Computed values

According to PBE+D3(BJ), a sheet of BiSb5Se3Te6 in Cm (1 layer) has an E_vac − E_CBM of 4.27 eV.

At the DFT-LDA level, the (11-20) surface of MgSnSSe in R3m (7.8 Å film) shows an E_vac − E_CBM of 3.68 eV.